We ran PBEsol+DMFT on AgO2Pd [Pmmm, orthorhombic] and found that its maximum long-time d-shell magnetic moment in the paramagnetic phase is 0.000 μ_B, its largest instantaneous d-shell moment m_inst is 0.867 μ_B and its quasiparticle mass enhancement is 1.015.